[PBE0-D3(BJ)//ωB97X-D3(BJ)] gas-phase ion-pair formation e⁻ + GaMe(OtBu) → Ga(OtBu)⁺ + CH3⁻ + e⁻ (remark: not checked against measurements): thermochemical onset at 0 K = 9.58 eV
[DFT (r2SCAN)] amorphous form of In₂O₃, In atom (with a share of the trapped electrons; neighbours O at 2.11, 2.11, 2.17 and 2.22 Å; nearest metal In at 3.11 Å; 1.99 Å from the defect) at an O vacancy (charge 0; the missing O was bonded to 4 In; nearest metals In at 2.0 Å, In at 2.0 Å, In at 2.4 Å, In at 2.7 Å and In at 4.0 Å) (remark: not checked against measurements; a learned potential made the glass; it may ionize in a larger cell; with the core hole its sign may differ): initial-state chemical shift of the In 1s binding energy from its mean in the defect-free film = 0.38 eV, defect-induced initial-state shift in the In 1s binding energy of the same atom = 0.24 eV
[B3LYP-D4/C-PCM with no outer waters] SnF₃(OH)²⁻ (aq), seesaw, S = 0: length of the O–H bond to the most positive H atom = 0.970 angstrom, zero point energy E_ZP = 40.8 kJ mol⁻¹, number of atoms coordinated to Sn = 4
[rev-vdW-DF2] SiH₂F₂* on the Si-terminated RhSi(011) surface (MnP structure type, axes b < a < c) (remark: some starts fell apart, so it may be short-lived): zero-point energy change on adsorption (ΔZPE) = -0.02 eV, Bader charge on the adsorbate (net) = -0.03 e, ΔΦ (after minus before adsorption) at one adsorbate per 1.58 nm² = 0.40 eV, upper end of the adsorbate's harmonic vibrational spectrum = 2112 cm-1
[RPBE] molybdenite (MoS₂) in P6₃/mmc, C(S)-V(S) pair, 2H polytype, at the measured lattice, charge -2, C3v symmetry, local vibrational mode: the 2nd highest of 2: harmonic frequency ω = 518 cm-1
[PBEsol at r2SCAN's lattice] Si-I, Cᵢ-Hᵢ pair, defect charge +1, Cs point symmetry: d(C–H) at the defect (64-atom host supercell, 1 k-point) = 1.114 angstrom
[r2SCAN-D4//ωB97X-D3(BJ)] NH₂⁻ formation from CrO₂(NH₂)₂ by gas-phase DEA with loss of neutral CrO₂(NH₂) (remark: not checked against measurements; the double hybrid and the other functionals disagree; a structure keeps a stray imaginary mode): thermochemical onset at 0 K = 2.38 eV
[DFT (r2SCAN)] a-In-Zn-O (cation ratio In:Zn = 5:1), O atom (bonded to 2 In and 1 Zn; 2.75 Å from the defect) at an O vacancy holding two H (charge 0; as two H on metals; the missing O was bonded to 4 In and 1 Zn; nearest metals Zn at 1.7 Å, In at 2.4 Å, In at 2.6 Å, In at 2.7 Å and In at 2.7 Å) (remark: such values missed their lab check; a learned potential made the glass): ¹⁷O QCC (C_Q) = 5.05 MHz, quadrupole asymmetry parameter η = 0.49